Relaxed structures from a DFT study of the Ga vacancy at the threading edge (a-type) dislocation in GaN (P63mc)

They can include metastable forms and reference structures, such as a clean host or a free molecule. Learned potentials proposed many of the starting structures, and made any amorphous part.

The defect in the dipole's cell (Ga339N340, charge +1, net moment 2 μB), relaxed in r2SCAN:
679
Lattice="27.1075 0 -0.0001 1.6682 27.6389 -0.0003 0 0 10.3674" pbc="T T T"
Ga 19.618 11.14 0.001
Ga 22.7 11.14 0
Ga 21.157 13.848 0.013
Ga 16.82 17.03 0.009
Ga 25.493 17.021 0.005
Ga 13.802 17.242 -0.001
Ga 17.619 22.545 0.006
Ga 24.672 22.516 0.006
Ga 19.447 25.14 0.002
Ga 22.841 25.119 0.002
Ga 16.026 25.334 0.001
Ga 26.267 25.275 0.001
N 18.022 8.422 1.946
N 21.159 8.372 1.946
N 24.299 8.427 1.945
N 14.928 8.57 1.945
N 27.403 8.582 1.943
N 3.317 8.809 1.934
N 11.91 8.786 1.937
N 6.133 9.205 1.886
N 9.093 9.184 1.889
N 19.625 11.163 1.94
N 22.692 11.163 1.939
N 16.591 11.316 1.939
N 25.731 11.318 1.937
N 13.6 11.541 1.938
N 1.619 11.551 1.936
N 4.556 11.842 1.921
N 10.667 11.828 1.923
N 7.616 11.953 1.917
N 21.157 13.902 1.939
N 18.164 14.046 1.932
N 24.153 14.04 1.929
N 15.192 14.301 1.94
N 27.129 14.299 1.937
N 3.007 14.537 1.933
N 12.211 14.533 1.934
N 6.065 14.67 1.93
N 9.16 14.668 1.931
N 22.593 16.738 1.891
N 19.72 16.751 1.897
N 25.519 17.037 1.943
N 16.796 17.05 1.947
N 1.419 17.252 1.938
N 13.792 17.26 1.94
N 4.494 17.388 1.938
N 7.612 17.436 1.938
N 10.726 17.392 1.939
N 23.729 19.749 1.864
N 18.587 19.764 1.874
N 26.797 19.945 1.925
N 15.515 19.968 1.929
N 2.831 20.078 1.94
N 12.384 20.097 1.942
N 6.015 20.157 1.944
N 9.208 20.165 1.944
N 19.482 0.171 1.964
N 22.834 0.2 1.964
N 16.128 0.253 1.966
N 26.233 0.338 1.962
N 12.727 0.442 1.966
N 2.537 0.51 1.963
N 9.32 0.636 1.969
N 5.943 0.661 1.968
N 17.838 2.916 1.96
N 21.154 2.887 1.959
N 24.486 2.945 1.959
N 14.497 3.032 1.962
N 0.753 3.081 1.96
N 11.097 3.232 1.967
N 4.17 3.27 1.966
N 7.636 3.442 1.98
N 19.527 5.62 1.954
N 22.79 5.627 1.954
N 16.261 5.697 1.957
N 26.073 5.716 1.955
N 2.289 5.882 1.959
N 12.96 5.853 1.962
N 9.559 6.125 1.973
N 5.703 6.156 1.971
N 21.14 22.272 1.97
N 17.608 22.517 1.974
N 24.682 22.484 1.973
N 14.218 22.732 1.958
N 28.09 22.685 1.956
N 4.314 22.819 1.954
N 10.906 22.85 1.956
N 7.615 22.878 1.954
N 19.452 25.101 1.974
N 22.836 25.078 1.973
N 26.265 25.239 1.964
N 16.029 25.302 1.966
N 2.565 25.414 1.959
N 12.636 25.495 1.963
N 5.941 25.55 1.96
N 9.286 25.583 1.962
Ga 19.49 2.023 2.589
Ga 22.829 2.05 2.589
Ga 16.148 2.106 2.59
Ga 26.201 2.178 2.59
Ga 12.761 2.291 2.592
Ga 2.497 2.352 2.592
Ga 5.928 2.523 2.595
Ga 9.336 2.499 2.596
Ga 21.159 4.729 2.589
Ga 17.876 4.759 2.589
Ga 24.45 4.784 2.588
Ga 0.666 4.917 2.588
Ga 14.575 4.874 2.589
Ga 4.057 5.109 2.593
Ga 11.203 5.074 2.594
Ga 7.645 5.309 2.633
Ga 16.425 7.534 2.591
Ga 19.575 7.458 2.591
Ga 22.745 7.464 2.59
Ga 25.903 7.551 2.59
Ga 1.901 7.704 2.589
Ga 13.329 7.68 2.591
Ga 4.91 7.915 2.588
Ga 10.317 7.892 2.591
Ga 21.159 10.2 2.592
Ga 18.064 10.253 2.592
Ga 24.256 10.258 2.591
Ga 15.022 10.411 2.589
Ga 27.304 10.422 2.588
Ga 12.031 10.632 2.586
Ga 3.191 10.65 2.584
Ga 6.11 10.996 2.584
Ga 9.113 10.981 2.585
Ga 19.619 12.977 2.595
Ga 22.695 12.976 2.594
Ga 16.601 13.149 2.587
Ga 25.719 13.149 2.585
Ga 1.593 13.395 2.584
Ga 13.624 13.387 2.586
Ga 10.65 13.644 2.587
Ga 4.57 13.655 2.586
Ga 7.613 13.755 2.586
Ga 21.153 15.695 2.588
Ga 18.163 15.859 2.586
Ga 24.151 15.85 2.582
Ga 15.217 16.145 2.59
Ga 27.101 16.14 2.588
Ga 2.997 16.365 2.586
Ga 12.219 16.363 2.587
Ga 6.065 16.49 2.586
Ga 9.158 16.489 2.586
Ga 19.739 18.492 2.643
Ga 22.576 18.479 2.627
Ga 16.952 18.899 2.563
Ga 25.359 18.883 2.559
Ga 1.306 19.086 2.578
Ga 13.903 19.096 2.58
Ga 4.445 19.218 2.582
Ga 10.776 19.223 2.583
Ga 7.613 19.265 2.583
Ga 19.269 21.492 2.613
Ga 23.014 21.462 2.617
Ga 15.837 21.783 2.582
Ga 26.46 21.756 2.58
Ga 2.688 21.906 2.582
Ga 12.525 21.927 2.584
Ga 5.979 21.99 2.584
Ga 9.25 21.998 2.585
Ga 21.141 24.174 2.58
Ga 24.593 24.326 2.585
Ga 17.692 24.364 2.586
Ga 28.012 24.517 2.586
Ga 14.287 24.571 2.587
Ga 4.282 24.656 2.586
Ga 7.619 24.718 2.587
Ga 10.94 24.69 2.587
Ga 22.828 26.946 2.589
Ga 19.462 26.971 2.589
Ga 26.231 27.082 2.589
Ga 16.059 27.152 2.59
Ga 2.534 27.251 2.589
Ga 12.657 27.345 2.59
Ga 5.933 27.397 2.589
Ga 9.293 27.434 2.59
Ga 7.606 8.463 2.714
N 21.165 19.721 3.017
N 21.159 4.746 4.546
N 17.878 4.775 4.547
N 24.448 4.805 4.546
N 0.661 4.941 4.547
N 14.579 4.893 4.55
N 16.431 7.53 4.536
N 19.576 7.46 4.538
N 22.744 7.467 4.537
N 25.897 7.55 4.534
N 1.886 7.693 4.529
N 13.343 7.667 4.532
N 4.878 7.891 4.519
N 10.346 7.867 4.522
N 7.604 8.168 4.507
N 18.057 10.24 4.533
N 21.159 10.193 4.533
N 24.263 10.246 4.532
N 15.01 10.387 4.531
N 27.316 10.399 4.529
N 3.202 10.63 4.525
N 12.02 10.609 4.528
N 9.097 10.935 4.505
N 6.125 10.953 4.503
N 19.609 12.958 4.529
N 22.704 12.958 4.528
N 16.572 13.112 4.526
N 25.747 13.114 4.524
N 1.611 13.371 4.528
N 13.605 13.362 4.53
N 4.586 13.631 4.52
N 10.633 13.619 4.521
N 7.612 13.733 4.516
N 21.152 15.661 4.515
N 18.115 15.797 4.517
N 24.195 15.792 4.513
N 15.2 16.119 4.532
N 27.117 16.116 4.529
N 3.011 16.347 4.528
N 12.205 16.343 4.53
N 6.07 16.477 4.527
N 9.152 16.475 4.528
N 22.72 18.349 4.528
N 19.58 18.357 4.543
N 16.896 18.879 4.515
N 25.41 18.864 4.511
N 1.328 19.075 4.531
N 13.879 19.083 4.534
N 4.453 19.215 4.535
N 10.767 19.218 4.536
N 7.613 19.263 4.535
N 2.69 21.921 4.547
N 12.523 21.938 4.549
N 5.98 22.003 4.545
N 9.25 22.01 4.546
N 19.49 2.045 4.553
N 16.145 2.132 4.554
N 22.831 2.077 4.552
N 26.203 2.212 4.551
N 12.756 2.323 4.558
N 2.499 2.387 4.556
N 5.93 2.549 4.566
N 9.332 2.524 4.567
N 4.053 5.137 4.557
N 11.204 5.1 4.559
N 7.64 5.324 4.592
N 19.208 21.52 4.594
N 23.083 21.502 4.595
N 15.826 21.792 4.557
N 26.472 21.767 4.554
N 21.139 24.189 4.561
N 17.683 24.405 4.557
N 24.6 24.372 4.555
N 14.283 24.6 4.554
N 28.016 24.552 4.551
N 4.285 24.684 4.55
N 7.62 24.741 4.551
N 10.938 24.713 4.552
N 19.458 26.996 4.559
N 22.83 26.972 4.558
N 26.236 27.121 4.553
N 16.052 27.187 4.557
N 2.538 27.289 4.553
N 5.937 27.427 4.556
N 12.651 27.375 4.558
N 9.293 27.46 4.557
Ga 21.154 19.299 5.017
Ga 19.482 0.199 5.182
Ga 22.841 0.234 5.181
Ga 16.12 0.286 5.182
Ga 26.239 0.378 5.181
Ga 2.541 0.547 5.181
Ga 12.719 0.477 5.182
Ga 5.943 0.686 5.181
Ga 9.316 0.66 5.182
Ga 17.838 2.938 5.18
Ga 21.156 2.909 5.18
Ga 24.489 2.971 5.179
Ga 0.754 3.112 5.179
Ga 14.495 3.058 5.179
Ga 4.171 3.303 5.178
Ga 11.093 3.263 5.179
Ga 7.634 3.452 5.181
Ga 19.529 5.628 5.178
Ga 22.79 5.637 5.178
Ga 16.265 5.703 5.177
Ga 26.069 5.725 5.175
Ga 2.283 5.891 5.17
Ga 12.965 5.858 5.172
Ga 9.555 6.143 5.169
Ga 5.706 6.178 5.168
Ga 18.021 8.409 5.181
Ga 21.159 8.363 5.181
Ga 24.3 8.416 5.18
Ga 14.929 8.549 5.181
Ga 27.402 8.563 5.179
Ga 3.309 8.786 5.177
Ga 11.917 8.762 5.179
Ga 9.06 9.128 5.16
Ga 6.162 9.151 5.158
Ga 19.618 11.138 5.185
Ga 22.699 11.139 5.184
Ga 16.573 11.282 5.182
Ga 25.748 11.286 5.181
Ga 1.631 11.525 5.176
Ga 13.587 11.514 5.178
Ga 4.576 11.815 5.173
Ga 10.646 11.799 5.174
Ga 7.615 11.93 5.172
Ga 21.156 13.857 5.182
Ga 18.127 13.988 5.187
Ga 24.189 13.985 5.185
Ga 15.168 14.27 5.179
Ga 27.152 14.27 5.177
Ga 3.027 14.515 5.178
Ga 12.19 14.509 5.179
Ga 6.073 14.656 5.177
Ga 9.151 14.654 5.177
Ga 19.666 16.609 5.229
Ga 22.642 16.603 5.221
Ga 16.771 17.026 5.17
Ga 25.542 17.015 5.167
Ga 1.439 17.236 5.179
Ga 13.772 17.242 5.181
Ga 4.504 17.381 5.179
Ga 7.612 17.431 5.179
Ga 10.715 17.383 5.18
Ga 23.832 19.742 5.219
Ga 18.472 19.757 5.223
Ga 26.835 19.946 5.185
Ga 15.473 19.967 5.187
Ga 2.846 20.085 5.18
Ga 12.367 20.101 5.182
Ga 6.02 20.165 5.18
Ga 9.204 20.171 5.18
Ga 21.134 22.339 5.237
Ga 24.715 22.542 5.189
Ga 17.576 22.572 5.191
Ga 28.1 22.72 5.182
Ga 4.319 22.845 5.18
Ga 14.206 22.762 5.183
Ga 7.615 22.899 5.18
Ga 10.902 22.871 5.18
Ga 19.439 25.139 5.185
Ga 22.848 25.116 5.184
Ga 16.017 25.343 5.184
Ga 26.275 25.284 5.184
Ga 2.571 25.452 5.182
Ga 12.629 25.525 5.182
Ga 5.944 25.579 5.18
Ga 9.285 25.608 5.181
N 21.159 19.535 6.846
N 19.482 0.175 7.149
N 22.838 0.206 7.147
N 16.124 0.259 7.149
N 26.235 0.341 7.145
N 12.725 0.445 7.15
N 2.537 0.511 7.147
N 17.838 2.918 7.144
N 21.155 2.889 7.142
N 24.488 2.947 7.142
N 14.496 3.034 7.146
N 0.754 3.082 7.144
N 4.171 3.27 7.15
N 19.527 5.621 7.138
N 22.79 5.627 7.138
N 16.26 5.697 7.14
N 26.073 5.716 7.139
N 2.29 5.882 7.144
N 12.959 5.853 7.145
N 18.022 8.421 7.13
N 21.159 8.371 7.13
N 24.3 8.426 7.129
N 14.927 8.568 7.129
N 27.404 8.581 7.127
N 3.318 8.808 7.118
N 11.909 8.786 7.121
N 6.133 9.205 7.069
N 9.093 9.183 7.073
N 19.624 11.16 7.123
N 22.693 11.16 7.122
N 16.589 11.312 7.125
N 25.734 11.313 7.123
N 1.62 11.549 7.12
N 13.599 11.54 7.122
N 4.557 11.842 7.104
N 10.667 11.828 7.106
N 7.616 11.953 7.101
N 21.157 13.892 7.107
N 18.155 14.037 7.123
N 24.162 14.03 7.12
N 15.188 14.297 7.123
N 27.132 14.295 7.121
N 3.008 14.536 7.117
N 12.209 14.532 7.118
N 6.066 14.67 7.114
N 9.16 14.668 7.115
N 19.7 16.71 7.135
N 22.614 16.698 7.128
N 16.785 17.047 7.116
N 25.53 17.033 7.112
N 1.426 17.251 7.122
N 13.786 17.259 7.124
N 4.497 17.388 7.122
N 7.612 17.436 7.122
N 10.724 17.392 7.123
N 26.814 19.939 7.134
N 15.496 19.962 7.137
N 2.838 20.078 7.13
N 12.376 20.097 7.132
N 6.017 20.158 7.13
N 9.206 20.165 7.131
N 14.216 22.733 7.144
N 28.092 22.687 7.141
N 4.315 22.82 7.139
N 7.614 22.879 7.139
N 10.905 22.851 7.14
N 26.269 25.246 7.148
N 2.566 25.415 7.144
N 12.636 25.496 7.148
N 5.941 25.551 7.145
N 9.286 25.584 7.146
N 9.319 0.636 7.153
N 5.943 0.662 7.153
N 11.096 3.233 7.151
N 7.636 3.442 7.164
N 9.558 6.125 7.157
N 5.704 6.155 7.155
N 18.488 19.786 7.156
N 23.821 19.769 7.152
N 21.139 22.346 7.185
N 17.592 22.542 7.153
N 24.699 22.51 7.151
N 19.445 25.119 7.155
N 22.843 25.096 7.154
N 16.025 25.309 7.15
Ga 19.821 18.54 7.69
Ga 22.488 18.524 7.684
Ga 19.259 21.537 7.748
Ga 23.026 21.514 7.744
Ga 19.49 2.026 7.773
Ga 16.146 2.11 7.774
Ga 22.831 2.054 7.773
Ga 26.202 2.179 7.774
Ga 12.76 2.293 7.776
Ga 2.498 2.352 7.776
Ga 5.927 2.523 7.779
Ga 9.336 2.499 7.78
Ga 21.159 4.73 7.773
Ga 17.876 4.76 7.773
Ga 24.451 4.786 7.772
Ga 0.666 4.917 7.772
Ga 14.574 4.875 7.773
Ga 4.058 5.109 7.777
Ga 11.202 5.075 7.778
Ga 7.644 5.309 7.817
Ga 16.425 7.534 7.775
Ga 19.575 7.458 7.775
Ga 22.746 7.464 7.774
Ga 25.904 7.551 7.774
Ga 1.902 7.704 7.774
Ga 13.328 7.68 7.775
Ga 4.91 7.915 7.772
Ga 10.317 7.892 7.775
Ga 21.159 10.199 7.777
Ga 18.064 10.252 7.777
Ga 24.257 10.256 7.775
Ga 15.02 10.409 7.775
Ga 27.307 10.419 7.773
Ga 3.192 10.649 7.768
Ga 12.031 10.631 7.77
Ga 6.11 10.995 7.768
Ga 9.113 10.98 7.769
Ga 19.621 12.975 7.777
Ga 22.694 12.974 7.776
Ga 16.596 13.143 7.776
Ga 25.724 13.143 7.774
Ga 1.595 13.393 7.768
Ga 13.622 13.386 7.77
Ga 10.649 13.643 7.771
Ga 4.571 13.654 7.77
Ga 7.613 13.755 7.77
Ga 21.154 15.673 7.79
Ga 24.172 15.844 7.777
Ga 18.142 15.853 7.782
Ga 15.213 16.142 7.768
Ga 27.104 16.138 7.766
Ga 3 16.363 7.77
Ga 12.216 16.361 7.772
Ga 6.066 16.49 7.77
Ga 9.157 16.489 7.771
Ga 16.931 18.874 7.798
Ga 25.378 18.857 7.794
Ga 1.315 19.082 7.775
Ga 13.893 19.092 7.777
Ga 4.448 19.217 7.771
Ga 10.772 19.222 7.772
Ga 7.613 19.265 7.771
Ga 15.839 21.782 7.768
Ga 26.459 21.754 7.766
Ga 2.688 21.906 7.768
Ga 12.524 21.928 7.77
Ga 5.979 21.99 7.769
Ga 9.25 21.998 7.77
Ga 21.141 24.217 7.78
Ga 24.597 24.343 7.776
Ga 17.688 24.379 7.776
Ga 28.013 24.518 7.772
Ga 14.287 24.572 7.773
Ga 4.282 24.656 7.771
Ga 7.618 24.718 7.772
Ga 10.94 24.691 7.772
Ga 19.458 26.982 7.773
Ga 22.832 26.958 7.773
Ga 26.233 27.087 7.774
Ga 16.056 27.157 7.775
Ga 2.535 27.252 7.774
Ga 12.656 27.345 7.775
Ga 5.933 27.397 7.774
Ga 9.293 27.435 7.774
Ga 7.606 8.463 7.898
N 20.353 18.486 9.63
N 21.956 18.478 9.627
N 19.49 2.047 9.737
N 16.144 2.132 9.739
N 22.832 2.078 9.736
N 26.203 2.21 9.735
N 12.757 2.321 9.742
N 2.499 2.385 9.74
N 21.159 4.747 9.73
N 17.878 4.776 9.731
N 24.449 4.805 9.73
N 0.661 4.941 9.731
N 14.578 4.894 9.734
N 4.053 5.137 9.741
N 11.205 5.101 9.743
N 16.431 7.532 9.72
N 19.576 7.461 9.722
N 22.744 7.469 9.721
N 25.897 7.552 9.718
N 1.883 7.697 9.713
N 13.345 7.671 9.716
N 4.877 7.893 9.703
N 10.347 7.869 9.706
N 7.604 8.17 9.692
N 18.057 10.242 9.717
N 21.159 10.194 9.717
N 24.263 10.248 9.715
N 15.017 10.397 9.717
N 27.309 10.41 9.714
N 3.198 10.633 9.709
N 12.023 10.613 9.712
N 9.098 10.937 9.689
N 6.124 10.955 9.687
N 19.612 12.957 9.711
N 22.701 12.957 9.71
N 16.597 13.14 9.715
N 25.722 13.142 9.713
N 1.599 13.379 9.713
N 13.617 13.37 9.715
N 4.581 13.635 9.704
N 10.639 13.623 9.706
N 7.612 13.736 9.701
N 21.153 15.615 9.701
N 18.189 15.867 9.712
N 24.122 15.86 9.707
N 15.243 16.135 9.716
N 27.074 16.133 9.713
N 12.225 16.349 9.715
N 2.991 16.353 9.714
N 6.064 16.481 9.712
N 9.158 16.479 9.713
N 25.135 18.849 9.729
N 17.173 18.863 9.734
N 1.232 19.075 9.726
N 13.977 19.083 9.728
N 4.423 19.216 9.723
N 10.798 19.219 9.724
N 7.613 19.264 9.722
N 22.986 21.546 9.725
N 19.3 21.561 9.729
N 15.869 21.781 9.737
N 26.429 21.756 9.734
N 2.673 21.914 9.731
N 12.54 21.932 9.732
N 5.976 22 9.729
N 9.255 22.007 9.73
N 17.695 24.394 9.747
N 24.589 24.361 9.746
N 28.007 24.54 9.737
N 14.292 24.588 9.74
N 4.281 24.678 9.735
N 7.62 24.737 9.735
N 10.942 24.707 9.736
N 19.456 27 9.744
N 22.832 26.977 9.743
N 26.233 27.115 9.739
N 16.054 27.182 9.742
N 2.536 27.283 9.737
N 5.936 27.423 9.74
N 12.653 27.369 9.742
N 9.293 27.457 9.741
N 5.93 2.548 9.75
N 9.333 2.522 9.751
N 7.64 5.324 9.776
N 21.14 24.214 9.758
Ga 9.061 9.129 10.344
Ga 6.161 9.152 10.341
Ga 19.763 16.72 10.34
Ga 22.548 16.713 10.336
Ga 23.413 19.737 10.329
Ga 18.892 19.75 10.336
Ga 19.482 0.2 10.365
Ga 22.841 0.235 10.366
Ga 16.121 0.286 10.366
Ga 26.237 0.374 10.365
Ga 2.539 0.544 10.365
Ga 12.721 0.474 10.366
Ga 5.943 0.683 10.365
Ga 9.318 0.657 10.365
Ga 17.837 2.938 10.364
Ga 21.156 2.91 10.363
Ga 24.49 2.971 10.363
Ga 0.754 3.112 10.362
Ga 14.494 3.058 10.363
Ga 4.171 3.303 10.362
Ga 11.094 3.262 10.363
Ga 7.635 3.452 10.365
Ga 19.528 5.629 10.362
Ga 22.79 5.638 10.361
Ga 16.264 5.704 10.36
Ga 26.07 5.727 10.359
Ga 2.282 5.892 10.354
Ga 12.966 5.86 10.356
Ga 9.556 6.144 10.353
Ga 5.705 6.179 10.352
Ga 18.021 8.411 10.365
Ga 21.159 8.364 10.365
Ga 24.301 8.418 10.364
Ga 14.932 8.555 10.364
Ga 27.399 8.569 10.362
Ga 3.308 8.788 10.361
Ga 11.918 8.764 10.363
Ga 16.583 11.299 10.365
Ga 25.739 11.302 10.363
Ga 1.627 11.531 10.361
Ga 13.591 11.519 10.362
Ga 4.574 11.817 10.357
Ga 10.648 11.801 10.358
Ga 7.615 11.932 10.356
Ga 18.161 14.028 10.366
Ga 24.155 14.024 10.363
Ga 15.181 14.28 10.364
Ga 27.138 14.281 10.362
Ga 3.02 14.518 10.362
Ga 12.197 14.512 10.363
Ga 6.071 14.658 10.361
Ga 9.153 14.655 10.362
Ga 1.409 17.237 10.365
Ga 4.492 17.381 10.364
Ga 7.612 17.431 10.363
Ga 10.727 17.383 10.365
Ga 15.628 19.945 10.358
Ga 26.68 19.925 10.355
Ga 2.794 20.077 10.361
Ga 12.421 20.093 10.363
Ga 6.007 20.162 10.362
Ga 9.217 20.168 10.363
Ga 21.143 22.32 10.357
Ga 14.23 22.744 10.364
Ga 28.076 22.702 10.363
Ga 4.31 22.837 10.363
Ga 7.615 22.894 10.363
Ga 10.911 22.863 10.364
Ga 2.566 25.444 10.365
Ga 12.635 25.517 10.365
Ga 5.943 25.575 10.364
Ga 9.287 25.604 10.365
